Computed values

When Sn3SiGe2 in Imm2 (-2% biaxial strain in the (001) plane) is calculated with DFT-PBEsol (remark: doubtful), the density of electronic states g(E) within roughly 0.2 eV on either side of the Fermi level is 0.088 states/eV per atom.
We ran WC on BaHfSe2 in R3m, No. 160 and found that its density of electronic states g(E) within roughly 0.2 eV on either side of the Fermi level is 0.890 states/eV per atom and its ⟨vF⟩ is 2.005 10⁵ m/s.